{"formula": "gas-phase dissociative ionization e⁻ + MnMe(CO) → MnMe + CO⁺ + 2 e⁻", "xc": "B2GP-PLYP-D3(BJ)//ωB97X-D3(BJ)", "remark": "not checked against measurements; spin-contaminated; a structure keeps a stray imaginary mode; a ground state's spin is unsure", "Eth (thermochemical, 0 K) [eV]": 14.51}
{"formula": "V_O near the a-HfO₂/a-SiO₂ interface", "case": "2.7 Å into the amorphous HfO2 from interface 1, at a site bonded to 3 Hf", "xc": "r2SCAN", "remark": "one site in one model; includes a wider rearrangement of the stack; not converged with the cell's size; a lower structure may be missing; the same calculation in HSE06 missed its lab check", "ε(+2/+1) − E_VBM, a-HfO₂ [eV]": 3.29}